## Mo((CH3)3CN)(N(CH3)2) adsorbed on Mo/N-terminated β-Mo2N(001)
rev-vdW-DF2 results
remark: this method missed its lab check; the program warned about an electronic state
ΔE_form (ref. Mo(s), CH4(g), NH3(g), H2(g)): 2.72 eV

## gaseous HfCl2(OEt)⁺, singlet, cation of: dichloro(ethoxo)hafnium
ωB97X-D3(BJ) results
ZPE: 1.997 eV

## Ir (Fm-3m), 1/2[1-10](111) slip
PBEsol on r2SCAN geometries results
remark: not checked against measurements
unstable stacking energy, atoms relaxed only perpendicular to the fault plane: 1329 mJ/m²

## the aqueous cleavage of the Si-O bond of SiF-O at a corner of the cage Si4O6, whose other corners bear H (a cluster model of SiO2) by HF2⁻, 3 further explicit waters, etchant at 1 mol/L, associative path
LC-ωPBE-D3(BJ)/SMD//B3LYP-D4 results
remark: this method missed its lab check; in ωB97M-V/SMD it lies below a neighboring minimum, so is no barrier from that side
G_rel of the 3rd TS (Si–O bond scission with H transfer, T = 25 °C, zero at isolated reactants): -33.9 kJ/mol

## α-cristobalite SiO2(101) with 4.9 single silanols per nm², etch step (*CH2)(*O)2SiF + HF(g) + NH3(g) → (*CH2)(*O)SiF2 + *OH + NH3(g) (HF breaking the Si-O back bond, with NH3 as the proton's relay; CH2 in place of one of the site's O neighbours), 1.63 nm² cell
HSE06-D3(BJ)//r2SCAN+rVV10 results
remark: r2SCAN+rVV10 missed its lab check on barriers
transition-state energy minus the sum of the isolated reactant energies: -0.31 eV
back-reaction barrier from an intermediate: 0.13 eV

## gaseous BH2(NH2), name: aminoborane
PBE0-D3(BJ)//ωB97X-D3(BJ) results
remark: not checked against measurements
ionization energy (adiabatic): 10.30 eV

## ZnO (P63mc) with F on 1.39% of the O sites (5.9×10²⁰ cm⁻³), periodic array of neutral dopants, at the undoped r2SCAN lattice, no spin-orbit coupling
TASK on r2SCAN geometries results
remark: not checked against measurements
EF − EC (undoped host with the same number of electrons in jellium): 0.793 eV

## clean C54 TiSi2(001) surface, surface Ti atom (bonded to 7 Si, and to Cl of the adsorbate; 0.1 Å above the adsorbate-free surface's top heavy atom) beside intact adsorbed AlCl3, adsorbed at a surface density of 0.64 × 10¹⁴ per cm²
r2SCAN on r2SCAN+rVV10 geometries results
remark: the thin slab distorts; the surface is metastable, as it has a lower form; at best metastable, as a reacted form is lower; a bond of the surface opens
Ti Bader charge (ground state): 1.31 e
Bader charge of Ti with the core hole (hole charge included): 0.91 e

## AlI2* ⟶ AlI* + I* at the Al-terminated (110) facet of γ-phase TiAl
rev-vdW-DF2 results
Al-I bond length in the transition state (breaking bond): 3.24 Å
TS imaginary mode frequency with a frozen slab (absolute value): 33 1/cm
net Bader charge of the adsorbate at the transition state: -0.90 e
zero-point energy contribution to the forward activation barrier: -0.01 eV

## amorphous Si3N4 with 4.3 NH2 and 4.3 NH per nm², reaction N-H* + SiMe2Cl2 → N-SiMe2Cl* + HCl (SiMe2Cl2 = dichlorodimethylsilane), 1.16 nm² cell, gas at 10 Pa
transition-state theory on optB88-vdW//r2SCAN+rVV10 results
remark: r2SCAN+rVV10 missed its lab check on sticking probabilities; its edge-sharing tetrahedra may be unusually reactive; one patch of a glass that a learned potential made; other bonds change too; the adsorbed by-product has given its proton to another atom; the slab has a lower form
log10 kr (reverse reaction, kr in s⁻¹) at 250 °C: 0.1

## Ir on Pt's site beside a vacancy of S in free-standing monolayer 1T-PtS2
r2SCAN+rVV10 with spin–orbit coupling results
remark: such values missed their lab check
(1+/0) thermodynamic transition level above the valence band edge: 0.08 eV
(1+/0) thermodynamic transition level below the conduction band edge: 1.93 eV
absolute (+1/0) transition level (vacuum level = 0): -6.52 eV
(0/1-) thermodynamic transition level above the valence band edge: 1.13 eV
(0/1-) thermodynamic transition level below the conduction band edge: 0.88 eV
absolute (0/-1) transition level (vacuum level = 0): -5.46 eV

## α-Al2O3, aluminum-site chromium (Cr_Al), charge 0, spin 3/2, about C3 symmetry, nucleus: Al with 6 O at 1.85 to 1.97 Å, 3.49 Å from the atom with the most spin, mean of 3 alike
HSE06 hybrid DFT results
²⁷Al CQ: 1.97 MHz
asymmetry parameter η: 0.21
local spin population from Voronoi analysis: 0.002 electrons
PAW-sphere s spin population of the atom: 0.001 electrons
atomic p spin population ρp (PAW sphere): 0.001 electrons

## Mn in place of Al at the Σ = 3 (112) symmetric tilt grain boundary (tilt axis [1-10]) in L1_2 Al3Sc, substitutional at the most compressed Al site, one solute per 1.64 nm²
r2SCAN meta-GGA results
remark: not checked against measurements
ΔE_seg from a substitutional site in bulk Al3Sc (negative = attractive): -0.11 eV

## free-standing (001) slab of polar orthorhombic (Pca21) Hf0.5Zr0.5O2 with 12 cation layers, c-axis polarization, alternating hafnium and zirconium planes, uptake of 2 H2O per face, negative face gaining 1 H⁺ from the positive face, both per 26 Å² cell
r2SCAN+rVV10 results
remark: not checked against measurements
separation of cation layers 1 and 2 (layer 1 at the face with positive polarization charge): 2.524 Å
separation of cation layers 2 and 3 (layer 1 at the face with positive polarization charge): 2.518 Å
separation of cation layers 3 and 4 (layer 1 at the face with positive polarization charge): 2.526 Å
separation of cation layers 4 and 5 (layer 1 at the face with positive polarization charge): 2.527 Å
separation of cation layers 5 and 6 (layer 1 at the face with positive polarization charge): 2.528 Å
separation of cation layers 6 and 7 (layer 1 at the face with positive polarization charge): 2.528 Å

## GaN, gallium-site iron (Fe_Ga), charge 0, spin 5/2, about C3v symmetry, nucleus: Ga with 4 N at 1.94 to 1.95 Å, 3.19 Å from the atom with the most spin, mean of 6 alike
r2SCAN on HSE06 geometries results
local spin population from Voronoi analysis: 0.011 electrons

## interstitial H near the interface of Si3N4 with GaN of either polarity, in amorphous Si3N4, 0.9 Å from interface 2 with N-face GaN(000-1), bonded to 1 N in charge state +1 and to 1 Si in charge state -1
TASK results
remark: one site in one model; a metastable level in HSE06; the same calculation in HSE06 missed its lab check
0/-1 trap level above the GaN valence band edge: 0.76 eV

## a Si dangling bond (backed by three C) near the interface of SiO2 on the polar faces of 4H-SiC (model 3), 0.6 Å into the 4H-SiC from interface 1, the Si face, (0001), of 4H-SiC against SiO2, total charge 0, reaction: Si• + H2 → Si-H + H
RPBE + transition-state theory with a kT/h prefactor results
remark: one path at one site in one model; the released atom ends up bonded, not free; the reactants have a lower arrangement; the same calculation in HSE06 missed its lab check
log₁₀ of the forward reaction rate (s⁻¹) including zero-point energy at 125 °C: 10.3
log₁₀ of the forward reaction rate (s⁻¹) including zero-point energy at 400 °C: 11.6

## polar orthorhombic (Pca21) HfO2 with Er on 18.8% of the cation sites and compensating vacancies on 4.69% of the O sites, stress-free, one quasi-random Hf26Er6O61 cell
r2SCAN+rVV10 results
remark: the polar phase is strongly distorted
Er effective coordination number: 7.0
average length of bonds to Er: 2.292 Å
Hf effective coordination number: 6.5
average length of bonds to Hf: 2.126 Å
O effective coordination number: 3.4
average length of bonds to O: 2.148 Å

## amorphous In-Ga-O with In:Ga = 3:1, In atom (bonded to 5 O; to 6 O without the defect; 3.88 Å from the defect) at an O vacancy holding two H (charge 0; as two H on metals; the missing O was bonded to 1 In and 2 Ga; nearest metals Ga at 1.8 Å, In at 2.2 Å, Ga at 2.5 Å, Ga at 2.9 Å and Ga at 3.5 Å)
r2SCAN meta-GGA results
remark: not checked against measurements; a learned potential made the glass; with the core hole its sign may differ
initial-state contribution to the In 1s binding energy shift from the average over In atoms in the defect-free film: -0.11 eV
initial-state In 1s core-level shift (CLS) from the same atom's binding energy in the pristine structure: 0.13 eV

## GaAs(110) + 11.8 Cl/nm² (adsorbed on the bare surface), removal of one surface atom as GaCl3(g), 1.35 nm² slab cell
RPBE//r2SCAN+rVV10 results
remark: not checked against measurements; a rebuilt layer, which a real surface needn't reach; an upper bound
E_removal (easiest site found, any ligands from the surface): -0.66 eV

## gas-phase reaction Sn(OEt)4 + H2O → Sn(OH)(OEt)3 + EtOH
transition-state theory on CCSD(T)//PBE0-D3(BJ) results
remark: not checked against measurements; the saddle lies below the separated products; the reactants first form a complex; the barrier from the reactants' complex may be much higher
log10(k_obs/s⁻¹) under pseudo-first-order conditions, 100 Pa co-reactant, 200 °C: 2.4
log10(k_obs/s⁻¹) under pseudo-first-order conditions, 100 Pa co-reactant, 300 °C: 2.4
log10(k_obs/s⁻¹) under pseudo-first-order conditions, 100 Pa co-reactant, 400 °C: 2.3

## CH2CHNCH2 adsorbed on the (111) facet of NiSi2 with Si as the terminating layer
detailed balance with unit sticking on RPBE//rev-vdW-DF2 results
remark: the same calculation in rev-vdW-DF2 missed its lab check on binding energies
log₁₀ of the desorption rate coefficient in s⁻¹ at 200 °C: 8.3
log₁₀ of the desorption rate coefficient in s⁻¹ at 300 °C: 10.1
log₁₀ of the desorption rate coefficient in s⁻¹ at 400 °C: 11.3

## Cu2O(100) surface bearing 5.6 bridging OH groups per nm², representing the native oxide of copper, reaction HfCl4 → HfCl3* + Cl* at a full inhibitor layer of aniline (bound by aniline + OH* → C6H6N* + H2O; 4.2 per nm²), less one molecule per cell,, 1.43 nm² supercell, gas pressure 10 Pa
transition-state theory on r2SCAN+rVV10 results
remark: not checked against measurements; a lower path may exist; from a constrained structure, not a true saddle; the product can fall back, so it assumes a further step that takes 1 s; the top may be a constrained point on the way into the layer; with estimated vibrations
common logarithm of the net per-site reaction rate in s⁻¹ at 150 °C, competition from other reactions ignored: 3.7
common logarithm of the net per-site reaction rate in s⁻¹ at 250 °C, competition from other reactions ignored: 3.3
common logarithm of the net per-site reaction rate in s⁻¹ at 350 °C, competition from other reactions ignored: 1.2

## Lu-doped layered hexagonal AlN (8.33% of cation sites, layers held flat), in-plane lattice fixed to that of wurtzite (0001) at +2% biaxial strain, one Al44Lu4N48 special quasirandom structure
r2SCAN+rVV10 results
V/N_cation: 19.62 Å³
c-to-a ratio: 1.358
average biaxial film stress σf (compressive negative): -18.7 GPa

## gas-phase dissociative ionization e⁻ + AlH(NMe3) → Al(NMe3) + H⁺ + 2 e⁻
ωB97M-V//ωB97X-D3(BJ) results
remark: not checked against measurements
thermochemical threshold at 0 K: 16.67 eV

## gas-phase reaction ZnF2 → ZnF + F
ωB97M-V//PBE0-D3(BJ) results
reaction enthalpy at 298 K: 498.6 kJ/mol

## the reactant complex of the gas-phase reaction HfCpCl3 + Si(OH)(NH2)3 → Hf(OSi(NH2)3)Cl3 + CpH, singlet; second reactant: a molecular model of a silanol on nitride; surface modeled: silicon nitride
ωB97X-D3(BJ) results
relative entropy at 298 K and 1 bar (vs. separated reactants): -220.3 J/(mol K)
Hf···N separation in the additional bonding contact between the reactants: 2.37 Å
MBO(Hf–N) for the additional bond between reactants 1 and 2: 0.42
overall charge on the first reactant's atoms by Hirshfeld (stockholder) partitioning: -0.33 e

## Co (0001), bare, reaction C2H3O2* → CH3* + CO2 at a full inhibitor layer of acetic acid (bound by AcOH → C2H3O2* + ½ H2; 6.8 per nm²), in-plane cell area 1.47 nm²
rev-vdW-DF2//r2SCAN+rVV10 results
remark: r2SCAN+rVV10 missed its lab check on layers' densities and losses; other bonds change too
activation energy Ea: 2.19 eV
energy of reaction to the adsorbed products: 1.44 eV
E_rxn, separated final state: 1.20 eV
by-product desorption energy: -0.24 eV

## electron-impact fragmentation of CHF2CHF2 gas into the cation CHF2CHF⁺ and the atomic anion F⁻, parent molecule: 1,1,2,2-tetrafluoroethane
B2GP-PLYP-D3(BJ)//ωB97X-D3(BJ) results
remark: not checked against measurements
thermochemical threshold at 0 K: 10.91 eV

## cubic BAs (F-43m), interstitial Mg, in the lowest form on its migration path
DFT (PBEsol) results
remark: not checked against measurements
defect relaxation volume in charge state +2 at EF = E_VBM: 17.8 Å³
relaxation volume in charge state +2 with the Fermi level at the conduction band minimum: 15.5 Å³

## MoO2Cl2 + SiH2Cl2 → MoH(O)2Cl + SiHCl3 (gas-phase ligand exchange)
ωB97M-V//ωB97X-D3(BJ) results
remark: not checked against measurements
enthalpy of reaction at 298 K: 25.5 kJ/mol
ΔG of reaction at 100 °C and 1 bar: 24.0 kJ/mol
ΔG of reaction at 200 °C and 1 bar: 23.5 kJ/mol
ΔG of reaction at 300 °C and 1 bar: 23.0 kJ/mol
ΔG of reaction at 400 °C and 1 bar: 22.4 kJ/mol

## CH3NCH2(ads) → CH2NCH2(ads) + H(ads) on Si-terminated tetragonal WSi2(112)
RPBE//rev-vdW-DF2 results
remark: the surface itself rearranges
activation barrier relative to the adsorbed reactant: 0.67 eV